According to r²SCAN, Hf₂Se in P3̄m1 has an E_form of -0.86 eV atom⁻¹.
According to r2SCAN+U, LiUF6 in R-3 has an E_form of -3.65 eV atom⁻¹.
According to r²SCAN, Ge₂SeS in Pmc2₁ has an E_form of -0.22 eV atom⁻¹.
At the r2SCAN+rVV10 level, KGaPb₂ in P4/mmm shows an E_form of -0.14 eV atom⁻¹.
According to r²SCAN, CeThN2Te in P3m1 has an E_form of -1.85 eV atom⁻¹.
At the r²SCAN level, Y₂CoRhB₄ in P2₁/m shows an E_form of -0.63 eV atom⁻¹.
At the r²SCAN level, ScRu₂Si₂ in I4/mmm shows an E_form of -0.85 eV atom⁻¹.
According to r²SCAN, Li₂CuAlAs₂ in P4̄m2 has an E_form of -0.56 eV atom⁻¹.
According to r²SCAN, KGaS₂ in R3̄m has an E_form of -1.00 eV atom⁻¹.
According to r2SCAN+rVV10, Tl₂SrO₂ in R3̄m has an E_form of -1.66 eV atom⁻¹.
At the r2SCAN+rVV10 level, Li₂InGaO₄ in Pc shows an E_form of -2.08 eV atom⁻¹.
At the r2SCAN+rVV10 level, ilmenite-type ZnSiO₃ shows an E_form of -2.44 eV atom⁻¹. Experiment gives ZnSiO3 (phase not stated) a formation enthalpy of -1260 kJ/mol (298 K).
At the r2SCAN+rVV10 level, Sr2Sn in Pnma shows an E_form of -0.77 eV atom⁻¹.
At the r²SCAN level, CsCuMgS₂ in I4̄m2 shows an E_form of -1.22 eV atom⁻¹.
At the r²SCAN level, CaPd₅P in P4/mmm shows an E_form of -0.62 eV atom⁻¹.
According to r²SCAN, HgBC₄N₄ in R3̄ has an E_form of 0.35 eV atom⁻¹.
According to r²SCAN, Cs₃Pb₂F₇ in Pnma has an E_form of -2.73 eV atom⁻¹.
According to r2SCAN+rVV10, ArAs₂ in P6₃/mmc has an E_form of -0.01 eV atom⁻¹.
At the r²SCAN level, Ba3Sn2O7 in I4/mmm shows an E_form of -2.55 eV atom⁻¹.
According to r2SCAN+rVV10, Y2S3 in I-42d (no spin) has an E_form of -2.39 eV atom⁻¹. In the lab, Y2S3 (P21/m) shows a formation enthalpy of -1180 kJ/mol (298 K).
According to r²SCAN, RbBiTi₂O₆ in R3m has an E_form of -2.59 eV atom⁻¹.
According to r²SCAN, fergusonite LuNbO₄ in C2/c has an E_form of -3.43 eV atom⁻¹.
According to r2SCAN+rVV10, SrGeSeS in P21 has an E_form of -1.38 eV atom⁻¹.
According to r²SCAN, NiZn3 in I4/mmm has an E_form of -0.17 eV atom⁻¹.
According to r2SCAN+rVV10, InGe₂Se₂Br₃ in R3m has an E_form of -0.53 eV atom⁻¹.
At the r2SCAN+rVV10 level, KAg₅Se in P3̄ shows an E_form of -0.16 eV atom⁻¹.
According to r²SCAN, Cs₂Ge₂O₃ in R3̄m has an E_form of -1.50 eV atom⁻¹.
At the r2SCAN+rVV10 level, Cu₂ZnI₂Cl₄ in P2 shows an E_form of -0.62 eV atom⁻¹.
According to HSE06, CuInSi₄As₄ in P1 has an E_form of -0.11 eV atom⁻¹.
According to r²SCAN, Fe₃RuN in Pm3̄m has an E_form of 0.04 eV atom⁻¹.
According to PBE, ReOsB₄ in P6̄m2 has an E_form of -0.35 eV atom⁻¹.
According to r²SCAN, MnSn₂F₆ in P1 has an E_form of -2.55 eV atom⁻¹.